formula, case, method, remark, harmonic frequency ω [cm^-1]
α-cristobalite SiO2(101) with 4.9 single silanols per nm², "band of the bend of OH bonded to Si (one mode per cell) at the reacting site after the step O-HfCl3* + H2O → O-HfCl2(OH)* + HCl (earlier: HfCl4 binds at O-H and loses Cl as HCl), 1.6 nm² cell", rev-vdW-DF2, such values missed their lab check in r2SCAN+rVV10; the product may have lower forms, 870